{"formula": "Al2 As2 Cs1 Ir4", "sg": "P4/mmm, tetragonal", "xc": "r2SCAN meta-GGA", "formation energy [eV/atom]": -0.7}
{"formula": "Cu2Ni3Mo2O10", "sg": "R-3m", "xc": "r2SCAN+U", "formation energy [eV/atom]": -1.4}
{"formula": "Pd9 Si2 Zn9", "sg": "I4mm, tetragonal", "xc": "r2SCAN meta-GGA", "formation energy [eV/atom]": -0.5}
{"formula": "Pb3 Pd2 Tl1", "sg": "Fmm2, orthorhombic", "xc": "r2SCAN meta-GGA", "formation energy [eV/atom]": -0.2}
{"formula": "Ba1 F6 Pb1", "sg": "R3̄m, rhombohedral", "xc": "r2SCAN meta-GGA", "formation energy [eV/atom]": -3.0}
{"formula": "CsLuHf2O6", "sg": "R-3", "xc": "r2SCAN meta-GGA", "formation energy [eV/atom]": -3.4}
{"formula": "C3 N3 Ta5", "sg": "P3̄1m, trigonal", "xc": "r2SCAN meta-GGA", "formation energy [eV/atom]": -0.8}
{"formula": "Mn1 Zn1 Zr2", "sg": "Fm3̄m, cubic", "xc": "r2SCAN meta-GGA", "formation energy [eV/atom]": -0.1}
{"formula": "AcNi2As2", "sg": "I4/mmm", "xc": "r2SCAN meta-GGA", "formation energy [eV/atom]": -0.8}
{"formula": "NbCuAg", "sg": "Cmme", "xc": "r2SCAN meta-GGA", "formation energy [eV/atom]": 0.1}
{"formula": "Zr3NbAs4", "sg": "Pm-3m", "xc": "r2SCAN meta-GGA", "formation energy [eV/atom]": -1.0}
{"formula": "AgCuReCl6", "sg": "P21", "xc": "r2SCAN+rVV10", "formation energy [eV/atom]": -0.8}
{"formula": "As2 Cu2 Hf1", "sg": "P3̄m1, trigonal", "xc": "r2SCAN meta-GGA", "formation energy [eV/atom]": -0.5}
{"formula": "Sn2ClF5", "sg": "P1", "xc": "r2SCAN+rVV10", "formation energy [eV/atom]": -2.4}
{"formula": "C8 Sc3 V6", "sg": "P3̄1m, trigonal", "xc": "r2SCAN meta-GGA", "formation energy [eV/atom]": -0.7}
{"formula": "Li3 O4 P1", "sg": "I4̄2m, tetragonal", "xc": "r2SCAN meta-GGA", "formation energy [eV/atom]": -2.6, "measured": "Li3 O4 P1 (lithiophosphatite): formation enthalpy -2092 kJ/mol, or -2.7103 eV/atom (298 K)"}